DFT results

We ran r²SCAN+rVV10 on the etch step (*O)Si(CH3)3 + FNO(g) → (*O)SiF(CH3)2 + CH3(NO)(g) (FNO replacing CH3) on silylated alpha-cristobalite SiO$_2$ (101) surface, 2.4 O-SiMe3 and 2.4 OH per square nanometer (surface area of 1.63 nm² per cell) (remark: not checked against measurements) and found that its adsorption energy before reaction (negative if bound) is -0.13 eV, its reaction energy (from the separated reactants to the separated products) is -1.88 eV and its reaction energy (from the separated reactants to the separated products, at the best site found) is -2.11 eV.
When the reaction Hf(CH3)2* + 2 F* → Hf vacancy + HfF2(CH3)2(g) at a top Hf atom (originally bonded to 5 F and 1 O) on amorphous HfO$_2$ with 6.7 F/nm² (surface area of 1.19 nm² per cell) is calculated with ωB97M-V//r²SCAN+rVV10 (remark: not checked against measurements; a state may be metastable; one patch of a glass that a learned potential made; the surface is metastable, as it has a lower form), the desorption energy of the etch product is 4.09 eV.
When SiCl$_2$SiCl$_3$ on Co/Si-terminated CoSi(100) is calculated with r²SCAN+rVV10//rev-vdW-DF2 (remark: the same calculation in rev-vdW-DF2 missed its lab check; an adsorbate has partly split; the slab's lower magnetic state isn't used), the formation energy (against HCl(g), SiH4(g) and H2(g)) is -6.56 eV.
We ran ωB97M-V//ωB97X-D3(BJ) on the gas-phase dissociation Ta(SiH3)F4⁻ → TaF4 + SiH3⁻ (remark: not checked against measurements) and found that its dissociation energy at 0 K is 2.42 eV.
We ran transition-state theory on HSE06-D3(BJ)//r²SCAN+rVV10 on the reaction O-GaMe2* → O-Ga(CH2)* + CH4 (hydrogen transfer between ligands; following O-H* + GaMe3 → O-GaMe2* + CH4; the grafted Ga is bonded to one O and one OH of the surface) on hydroxyl-covered β-Ga$_2$O$_3$(010) surface bearing 5.8 terminal and 5.8 bridging OH groups nm⁻² (A = 1.37 nm² per surface cell) (remark: not checked against measurements; a lower path may exist; other bonds change too) and found that its log10 of the rate constant of crossing the barrier in s⁻¹ (100 °C) is -23.7, its log10 of the rate constant of crossing the barrier in s⁻¹ (200 °C) is -15.9, its log10 of the rate constant of crossing the barrier in s⁻¹ (300 °C) is -10.8 and its log10 of the rate constant of crossing the barrier in s⁻¹ (400 °C) is -7.2.
When an O atom (bonded to 2 In and 2 Zn; 3.58 Å from the defect) at an O vacancy holding two H (charge +2; as one H on metal and a hydroxyl; the missing O was bonded to 1 In, 1 Ga and 1 Zn; nearest metals Ga at 1.6 Å, Zn at 2.0 Å, Zn at 3.0 Å, In at 3.0 Å and In at 3.6 Å) in reduced-density amorphous InGaZnO$_4$ (ρ = 5.24 g cm⁻³) is calculated with r2SCAN (remark: not checked against measurements; a learned potential made the glass; without the cell's charged background, about 0.2 eV higher per unit of positive charge; with the core hole its sign may differ), the initial-state O 1s binding-energy shift (relative to its element's mean in the defect-free film) is -0.12 eV and the initial-state O 1s binding-energy shift (relative to the same atom without the defect) is 0.00 eV.
We ran transition-state theory on r²SCAN+rVV10 on one CO2 molecule in Si$_{28}$B$_{24}$N$_{54}$C$_8$H$_{10}$ model of amorphous SiBCN with 8 at.% hydrogen (bottleneck in one cell, ring of 5 Si + 4 B + 1 C + 8 N, center 1.32 Å from the closest atom of the pristine glass, closest contact d(O–H) = 2.04 Å) (remark: not checked against measurements; the glass is a bond-switching model; for the intact gas, which may also react with the glass; uncertain by an order of magnitude or more; a real film may be far more permeable) and found that its log10 of the permeability in mol/(m s Pa) (that cell's, dilute gas, 200 °C) is -23.9 and its log10 of the permeability in mol/(m s Pa) (that cell's, dilute gas, 400 °C) is -21.4.
When bismuth replacing silicon at the intrinsic stacking fault on the (111) plane in Si (space group Fd$\bar{3}$m, #227) (net charge +1 e) is calculated with PBEsol on rescaled r²SCAN geometries (VASP) (remark: not checked against measurements), the segregation energy (on the site nearest the fault plane, negative if bound) is -0.057 eV.
When a Zn atom (bonded to 2 C, and to 4 Mo of the surface) of intact adsorbed ZnEt2 on pristine molybdenum (110) substrate (surface coverage 0.89 nm⁻²) is calculated with r²SCAN on r²SCAN+rVV10 geometries (remark: at best metastable, as a reacted form is lower), the Bader charge of Zn (ground state) is 0.36 e, the Bader charge of Zn (with the core hole, counting its charge) is 0.60 e and the adsorbate's gain of Bader electrons with the core hole (which overstates the charge transfer) is 0.83.
We ran HSE06 on C at an interstitial site near the interface between (11$\bar{2}$0)-oriented 4H-SiC and its SiO$_2$ overlayer (2.2 Å into the amorphous SiO2 from interface 1, bonded to 1 O + 1 Si at charge +2, bonded to 1 O + 2 Si at charge -2, Fermi level at the VBM of 4H-SiC, against graphite) (remark: one site in one model; includes a wider rearrangement of the stack; not converged with the cell's size; not checked against measurements) and found that its formation energy (charge -2) is 11.87 eV.
We ran transition-state theory on rev-vdW-DF2//r²SCAN+rVV10 on the reaction C2F3O2* → C2F3O* + O* at a full inhibitor layer of CF3COOH (bound by CF3COOH → C2O2F3* + ½ H2; 6.3 per nm²) on clean (0001) surface of ruthenium (A = 1.57 nm² per cell) (remark: r2SCAN+rVV10 missed its lab check on layers' densities and losses; the products may lie far above their lowest places) and found that its log10 of the reverse rate constant in s⁻¹ (250 °C) is 9.8.
When m-phase Hf$_{0.5}$Zr$_{0.5}$O$_2$ (P21/c) containing gallium at 12.5% and tantalum at 12.5% of all cations (cell and ions relaxed to zero stress, single Hf$_{12}$Zr$_{12}$Ga$_4$Ta$_4$O$_{64}$ SQS cell) is calculated with r²SCAN+rVV10, the mean static permittivity (at fixed strain) is 19.7, the lowest principal static permittivity (at fixed strain) is 16.5, the middle principal static permittivity (at fixed strain) is 20.4 and the highest principal static permittivity (at fixed strain) is 22.2.